Computed values

The reaction Si2H6(g) → SiH3* + SiH3* (dissociative adsorption; SiH3 goes to the Ge atom and SiH3 to the Si atom) at the two atoms of one dimer (bare Ge and bare Si) on Ge(001)-(2×1):H surface, apart from the reacting sites (in-plane supercell area 2.56 nm²) was studied in RPBE//r2SCAN+rVV10 (remark: not checked against measurements), where its adsorption energy before reaction (negative if bound) equals 0.25 eV and its reaction energy (from the separated reactants to the product) equals -1.46 eV.
Within rev-vdW-DF2//r2SCAN+rVV10, the reaction Si3H8(g) → SiH(SiH3)2* + H* (dissociative adsorption) at the two atoms of one dimer (bare Si and bare Si) on Cl-terminated Si(001)-2×1 (except at the reaction site) (A_cell = 2.36 nm²) (remark: not checked against measurements) is found to have an adsorption energy before reaction (negative if bound) of -0.79 eV and a reaction energy (from the separated reactants to the product) of -2.40 eV.
The etch step (*N)3Si(OH) + H2O(g) → (*N)2Si(OH)2 + *NH (H2O breaking the Si-N back bond) on β-Si3N4(10-10) with 4.5 NH2 and 4.5 NH per nm² (1.32 nm² cell) was studied in HSE06-D3(BJ)//r2SCAN+rVV10 (remark: not checked against measurements), where its adsorption energy before reaction (negative if bound) equals -0.60 eV and its reaction energy (from the separated reactants to the product, at the best site found) equals -0.18 eV.
Within RPBE//r2SCAN+rVV10, the etch step (*O)2SiF2 + FNO(g) → (*O)SiF3 + *ONO (FNO breaking the Si-O back bond; once the site has reacted with 1 HF) on α-cristobalite SiO2(101) with 4.9 F per nm² (1.63 nm² cell) (remark: not checked against measurements) is found to have an adsorption energy before reaction (negative if bound) of 0.17 eV, a reaction energy (from the separated reactants to the product) of 0.42 eV and a reaction energy (from the separated reactants to the product, at the best site found) of 0.26 eV.